Computed values

We ran EAM (force field) on intermetallic Au9CuAg2 in Cmmm, No. 65 and found that its bulk modulus B0 is 155 GPa.
When the point defect Re(In) in A15 Nb3In (1/8 substitution) is calculated with HSE06, the electronic density of states near the Fermi level (within about 0.4 eV) is 0.907 states/eV per atom.